- La4Co12Ge [Im-3m, No. 229]: PBE maximum local spin moment 1.220 μB
- RuWN2 [P4/mmm]: PBE mean density of states in a window of roughly ±0.2 eV centred on E_F 0.774 states/eV per atom, mean Fermi velocity ⟨v_F⟩ 3.800 10⁵ m/s
- MgCd3Te4 [Cm], Cm order with 46% unlike pairs: PBEsol heat of formation -0.48 eV atom⁻¹
- ZrSi5N8 [R-3m, No. 166]: PET-OMat-S (machine-learned potential) C44 178.8 GPa